Calculated properties

Pd3Se2 (R32), (0001) surface, 13.0 Å film; PET-OMat-S (machine-learned potential); surface energy σ 0.8 J/m^2